First-principles data

DFT (r2SCAN) gives (111) cleavage with V replacing Rh atoms at the fracture plane in cubic Rh (#225) (4.0 V atoms/nm² (1 per 4 primitive surface cells), charge-neutral supercell, cleaved between atomic layers 2.19 Å apart) (remark: r2SCAN probably overstates the clean faces' magnetism) a largest atomic magnetic moment (at a rigid opening of 0.45 Å) of 1.10 μB, a largest atomic magnetic moment (at a rigid opening of 0.65 Å) of 1.25 μB, a largest atomic magnetic moment (at a rigid opening of 0.9 Å) of 1.36 μB, a largest atomic magnetic moment (at a rigid opening of 1.4 Å) of 1.46 μB, a largest atomic magnetic moment (at a rigid opening of 2.2 Å) of 1.52 μB and a largest atomic magnetic moment (rigidly separated, far apart) of 1.53 μB.